With r²SCAN+rVV10, we obtain for CoCu3Al4 (space group P4/mmm) a net magnetic moment μ of 0.09 μB/atom.